Simulation summary

| Formula | Symmetry | System | Method | Remark | Result |
|---|---|---|---|---|---|
| TaN | No. 187 | Bi impurity, chemical potentials bounded by the elemental phases or spontaneous vacancy formation, competing compounds not considered | RPBE on r²SCAN geometries | the same calculation in r2SCAN missed its lab check; this route is in doubt | equilibrium activation energy Q for diffusion via Ta vacancies in the Ta-rich limit, measured from its lowest-energy site 5.86 eV; equilibrium activation energy for diffusion by the N vacancy mechanism, relative to its most stable site (Ta-rich limit) 10.07 eV; equilibrium activation energy for diffusion by the Ta vacancy mechanism, relative to its most stable site (N-rich limit) 3.97 eV; equilibrium activation energy Q for diffusion via N vacancies in the N-rich limit, measured from its lowest-energy site 15.74 eV |
| bare Pd(111) | - | intact adsorbed HfCl4, coverage 0.95 per nm² | r²SCAN on r²SCAN+rVV10 geometries | - | work function with the adsorbate present 5.86 eV |
| tetragonal SrTiO3 | - | Re replacing Ti, charge +1, spin 1, about C1 symmetry, nucleus: O with 1 Re at 1.93 Å, 1 Ti at 2.04 Å and 2 Sr at 2.69 to 2.70 Å, 1.93 Å from the atom with the most spin | r²SCAN on HSE06 geometries | some of the distortion may be the host's own; in a test radical the isotropic part was over 25% off the all-electron value | ¹⁷O Fermi contact term -3.57 MHz; ¹⁷O dipolar hyperfine coupling T (A∥ = a_iso + 2T) -5.39 MHz |
| adsorbate-free Cu(100) | - | C atom (bonded to H, 2 C and Ru; one of 4 alike) of intact adsorbed Ru(EtCp)2, adsorbate coverage of 0.99 per nm² | r²SCAN ΔSCF on r²SCAN+rVV10 geometries | its lab check passed, but had no case like this; partly dissociated, with a bond stretched by over 18%; a charge-transfer final state, so the main line may lie higher | E_B(C 1s) (E_F = 0, calibrated to one experimental line) 284.87 eV |
| cubic Y2O3 | Ia-3 | Cl on O's site, charge 0, spin 1/2, about C1 symmetry, nucleus: O with 4 Y at 2.21 to 2.28 Å, 4.18 Å from the atom with the most spin | HSE06 | - | smallest-magnitude principal value of the ¹⁷O hyperfine tensor -10.6 MHz; oxygen-17 hyperfine interaction tensor eigenvalue with the middle absolute value -10.9 MHz; ¹⁷O HFC principal value A_ii (greatest in magnitude) -21.9 MHz; A_iso^core(¹⁷O) 2.43 MHz |
| amorphous oxide of In and Zn in the atomic ratio 1:3 | - | O atom (bonded to 1 In and 3 Zn; 2.81 Å from the defect) at an O vacancy with one H 4.1 Å away (charge -1; as H on metal; the missing O was bonded to 1 In and 3 Zn; the metals nearest to the vacant site are In at 1.4 Å, Zn at 1.8 Å, Zn at 2.1 Å, Zn at 2.7 Å and Zn at 3.3 Å) | LAK on r²SCAN geometries | such values missed their lab check; a learned potential made the glass; it may ionize in a larger cell; metals trap two of the electrons, and in HSE06 such forms are almost never as stable as charge +1 | oxygen-17 quadrupolar coupling C_Q 2.99 MHz |
| hydroxylated monoclinic ZrO2(-111) surface (4.5 bridging OH/nm²) | - | intact adsorbed CO2, adsorbate coverage of 0.75 per nm² | r²SCAN on r²SCAN+rVV10 geometries | a bond of the surface opens | ΔVL on adsorption with respect to the adsorbate-free substrate 0.39 eV |
| planar-constrained hexagonal h-AlN with 12.5% of the cations replaced by Li and 12.5% by P | - | zero external stress, random alloy modelled by one Al36Li6P6N48 SQS | r²SCAN+rVV10 | - | effective coordination number of Al 4.3; average bond length of Al 1.921 Å; effective coordination number of P 4.2; average bond length of P 1.725 Å; effective coordination number of Li 4.6; average bond length of Li 2.047 Å |
| the aqueous cleavage of the Si-N bond of Si(CH3)2(NH2)-NHSiH3 (a cluster model of SiCN) by OH⁻ with N(CH3)4⁺ | - | 3 further explicit waters, etchant at 1 mol/L, its parts already together, associative path | ωB97M-V/SMD//B3LYP-D4 | this method missed its lab check; ωB97M-V's Si-N barriers are far below those from measured etch rates | gas-phase electronic contribution to ΔG‡ at 25 °C -36.5 kJ mol⁻¹; implicit solvation contribution to the free energy barrier at 25 °C 45.3 kJ mol⁻¹; zero-point vibrational energy (ZPVE) contribution to the Gibbs energy of activation at 25 °C 9.7 kJ mol⁻¹; thermal enthalpy term ΔH‡_therm of the Gibbs energy of activation at 25 °C -4.7 kJ mol⁻¹; -TΔS term in the Gibbs free energy barrier at 25 °C 65.7 kJ mol⁻¹ |
| reaction Si2Cl6* → 2 SiCl3* on Si-terminated tetragonal MoSi2(112) precovered with 16.9 Si per nm² | - | cell cross-section 1.24 nm^2 | harmonic transition-state theory on r²SCAN+rVV10//rev-vdW-DF2 | the same calculation in rev-vdW-DF2 missed its lab check on clean surfaces' barriers; the layer has a lower arrangement that the search missed; the surface itself rearranges; counts from the reactant's rearranged layer; a lower path, on which other bonds change too, may exist; DFT didn't follow the whole path; may be too fast, as any rise to the separated fragments isn't counted | log10 of the reactive sticking coefficient at 300 °C -6.7 |
| α-cristobalite SiO2(101) with 4.9 single silanols per nm² | - | band of the umbrella of CH3 bonded to Al (3 modes per cell) at the reacting site after the step O-SiMe3* + [AlMe2(OiPr)]2 → O-Al2Me3(OiPr)2* + SiMe4 (earlier: SiMe3(NMe2) binds at O-H and loses NMe2 as HNMe2), 1.6 nm² cell | PBEsol | not checked against measurements; the product may have lower forms; rough, from few k-points | infrared band strength per cell, summed over the two in-plane axes 100 km/mol |
| hafnon (HfSiO4) | - | diffusion of interstitial Br, path: the lowest for long-range travel along one line, charge +1 | HSE06 | not checked against measurements | E_m 0.22 eV |
| MgO(111) surface carrying 13.1 bridging OH groups per nm² | - | band of the C-H stretch of CH3 bonded to N (mixed with the antisymmetric C-H stretch of CH3 bonded to N; the 2nd highest in wavenumber of 3 such; 5 modes per cell) at the reacting site after the step O-H* + Hf(NMe2)4 → O-Hf(NMe2)3* + HNMe2, supercell cross-section 0.9 nm² | PBEsol | not checked against measurements; the product may have lower forms; rough, from few k-points | infrared band strength per cell, summed over the two in-plane axes 120 km/mol |
| reaction Rh(EtCp)(cod)* → Rh(EtCp)* + cod* on Rh(211) precovered with 11.2 H per nm² | - | 1.78 nm² cell, cod: 1,5-cyclooctadiene | optB88-vdW//rev-vdW-DF2 | the same calculation in rev-vdW-DF2 missed its lab check on clean surfaces' barriers; the barrier may be too high, as the path starts above the reactants' lowest state; a lower path, on which other bonds change too, may exist; the clean surface was searched harder than the layer; DFT didn't follow the whole path; the clean surface's value is doubtful; it binds differently on the clean surface | TS energy shift, covered minus clean surface, gas-referenced 2.07 eV |
| amorphous oxide of In and Zn in the atomic ratio 1:1 | - | O atom (bonded to 1 In and 3 Zn; 2.64 Å from the defect) at an O vacancy (charge 0; the missing O was bonded to 2 In and 2 Zn; nearest metals In at 1.4 Å, Zn at 1.7 Å, In at 2.6 Å, Zn at 2.7 Å and Zn at 3.0 Å) | HSE06 on r²SCAN geometries | such values missed their lab check; a learned potential made the glass; it may ionize in a larger cell | oxygen-17 quadrupolar coupling C_Q -2.08 MHz |
| amorphous In-Ga oxide (In:Ga = 2:1) | - | In atom (bonded to 5 O; 3.54 Å from the defect) at interstitial H (charge +1; as a hydroxyl; nearest metals In at 2.5 Å, In at 2.5 Å, In at 2.8 Å, In at 3.0 Å and In at 3.1 Å) | LAK on r²SCAN geometries | such values missed their lab check, which had only other elements; a learned potential made the glass | quadrupole coupling constant C_Q of ¹¹⁵In 243 MHz |
| gas-phase proton-transfer reaction TiBr3F + HF → TiBr2F2 + HBr | - | - | ωB97M-V//ωB97X-D3(BJ) | this method missed its lab check on transition metals' reaction enthalpies | enthalpy change of the reaction at 298 K -30.7 kJ mol⁻¹; reaction Gibbs energy Δ_rG at 100 °C and 1 bar -34.4 kJ mol⁻¹; reaction Gibbs energy Δ_rG at 200 °C and 1 bar -35.7 kJ mol⁻¹; reaction Gibbs energy Δ_rG at 300 °C and 1 bar -37.0 kJ mol⁻¹; reaction Gibbs energy Δ_rG at 400 °C and 1 bar -38.4 kJ mol⁻¹ |
| the aqueous cleavage of the Ge-O bond of GeF3-OSi(OH)3 (a cluster model of a silicate of Ge) by acid hydrolysis with H3O⁺ | - | 3 further explicit waters, etchant at 1 mol/L, associative path | ωB97M-V/C-PCM//B3LYP-D4 | this method missed its lab check; in ωB97M-V/SMD it lies below a neighboring minimum, so is no barrier from that side | Gibbs energy ΔG of transition state 3 (hydrogen transfer step) with respect to infinitely separated reactants at 25 °C -5.1 kJ mol⁻¹ |
| zincblende GaAs | - | Ga antisite on the As site, μ_tot(q = 0) = 0 μB, μ_tot(q = -1) = 1 μB | r²SCAN | the spin is unsure; such values missed their lab check | emission linewidth at 0 K for electron capture by the 0 charge state 0.12 eV; emission bandwidth at 0 K for hole capture by a center of charge -1 0.08 eV |
| interstitial In near the a-Al2O3/a-InGaZn4O7 interface | - | 1.6 Å deep in a-InGaZn4O7 from interface 2, 5 O bonded in charge state +3, 4 O + 1 Zn bonded in charge state +1 | r²SCAN | one site in one model; one charge is only metastable; the glass itself may hold the carrier; includes a wider rearrangement of the stack; the defect moves or rebonds away from this site; not converged with the cell's size; the same calculation in HSE06 missed its lab check | (+2/+1) charge transition level above the VBM of amorphous InGaZn4O7 1.37 eV |
| a-La2O3/a-HfO2 interface with a nearby oxygen vacancy | - | 0.5 Å into the amorphous La2O3 from interface 1, total charge +2, reaction: among the atoms of H in the O vacancy + H on a nearby anion, a step that breaks La-O, La-O, La-O, La-O, La-H, Hf-O, Hf-H and O-H and forms La-H, La-O, La-O, La-O, La-H, La-H, O-H, Hf-O and Hf-H | HSE06 | one path at one site in one model; may include a change elsewhere in the stack; the reactants have a lower arrangement; not checked against measurements | energy of the final state relative to the initial state -0.08 eV |
| (111) surface of germanium with every outermost atom terminated by a single hydrogen atom | - | etch step (*Ge)GeHCl2 + HCl(g) → *GeH + GeHCl3(g) (HCl breaking the last Ge-Ge back bond), supercell cross-section 1.25 nm² | HSE06-D3(BJ)//r²SCAN+rVV10 | its k-points omit Γ, so the gap may be too wide | calculated thin-slab energy gap before the reaction step, taking surface states into account 1.82 eV; HOMO level of the slab before the etch step (E_vac = 0) -5.32 eV; lowest unoccupied orbital energy of the initial slab on the absolute vacuum scale -3.50 eV; calculated band gap of the thin slab at the transition state, including surface states 1.63 eV; calculated E_LUMO − E_HOMO of the reacted thin slab (surface states counted, any gas product removed) 1.82 eV; slab HOMO energy vs. vacuum after reaction, with any gas-phase product removed -4.87 eV |
| monoclinic HfO2 | No. 14 | Ti replacing Hf next to Sc replacing Hf, charge 0, spin 1/2, about C1 symmetry, nucleus: O with 2 Hf at 2.15 to 2.23 Å and 1 Sc at 2.19 Å, with the most spin | PBEsol on HSE06 geometries | a lower, rearranged state exists | ¹⁷O Fermi contact term -18.8 MHz; ¹⁷O dipolar hyperfine coupling T (A∥ = a_iso + 2T) -71.7 MHz; electric quadrupole interaction constant eQV_zz/h of O-17 -7.59 MHz; N↑ − N↓ in the atom's Voronoi cell 0.489 electrons |
| alpha-GaN | - | Zn replacing Ga next to Al replacing Ga, μ_tot(q = 0) = 1 μB, μ_tot(q = -1) = 0 μB | r²SCAN | depends on the cell's size; such values missed their lab check | emission linewidth at 0 K for electron capture by the 0 charge state 0.29 eV |